Computed values

## HfVSi (space group #129), (100) surface, film thickness 3.6 Å
DFT (r2SCAN) results
electronic DOS in a window of about ±0.2 eV centered on the Fermi energy: 1.099 states/eV per atom

## epsilon-dititanium nitride (space group #136), (001) surface, film thickness 4.5 Å
DFT (PBE) results
electronic DOS in a window of about ±0.2 eV centered on the Fermi energy: 1.082 states/eV per atom

## CoSi2, (111) film, about 12 Å thick, with Cu for the outermost Si
DFT (r2SCAN) results
remark: doubtful
electronic DOS in a window of about ±0.2 eV centered on the Fermi energy: 0.437 states/eV per atom

## CoPtGeSi (space group Pmc21), (010) surface, 6.0 Å film
optB88-vdW results
electronic DOS in a window of about ±0.2 eV centered on the Fermi energy: 0.547 states/eV per atom

## Pt2AgCu3 (space group #38), (010) surface, film thickness 5.5 Å
DFT (PBEsol) results
remark: doubtful
electronic DOS in a window of about ±0.2 eV centered on the Fermi energy: 0.587 states/eV per atom

## Zr2CN (space group #166)
DFT (PBEsol) results
electronic DOS in a window of about ±0.2 eV centered on the Fermi energy: 0.268 states/eV per atom

## YZrCl2 (space group #160), nanosheet, 2 layers thick
PBE+D3(BJ) results
electronic DOS in a window of about ±0.2 eV centered on the Fermi energy: 0.917 states/eV per atom

## FeCoNi (space group #107), (100) surface, film thickness 3.7 Å
DFT-LDA results
electronic DOS in a window of about ±0.2 eV centered on the Fermi energy: 1.319 states/eV per atom
spin polarisation near the Fermi level: -75.44 %
max. atomic spin moment m_s: 2.958 Bohr magnetons

## ZrTiSi2 (space group Pmn21), (100) surface, 7.5 Å film
DFT (PBE) results
electronic DOS in a window of about ±0.2 eV centered on the Fermi energy: 0.612 states/eV per atom

## Pt2AgCu4Al3 (space group #8), (010) surface, film thickness 4.2 Å
DFT (r2SCAN) results
remark: doubtful
electronic DOS in a window of about ±0.2 eV centered on the Fermi energy: 0.313 states/eV per atom

## 1T-titanium diselenide, nanosheet, 2 layers thick
DFT (PBEsol) results
electronic DOS in a window of about ±0.2 eV centered on the Fermi energy: 0.290 states/eV per atom

## PtSeTe (space group P3m1)
DFT (r2SCAN) results
electronic DOS in a window of about ±0.2 eV centered on the Fermi energy: 0.276 states/eV per atom